Calculated properties

With r2SCAN+rVV10, we obtain for InSnTe2 (space group R-3m) an electrons per atom (filled shells, In 5s) of 1.5, a band centre from the Fermi level (filled shells, In 5s) of -4.60 eV, an electrons per atom (filled shells, In 5p) of 1.6, an electrons per atom (filled shells, Sn 5s) of 1.8, a band centre from the Fermi level (filled shells, Sn 5s) of -6.35 eV and an electrons per atom (filled shells, Sn 5p) of 2.0.
With r2SCAN+rVV10, we obtain for TlNa$_6$Br$_8$ (space group Fm-3m, no. 225) an electrons per atom (filled shells, Tl 6s) of 1.6, a band centre from the Fermi level (filled shells, Tl 6s) of -5.00 eV, an electrons per atom (filled shells, Tl 6p) of 1.2, an electrons per atom (filled shells, Br 4p) of 5.6 and a band centre from the Fermi level (filled shells, Br 4p) of -2.59 eV.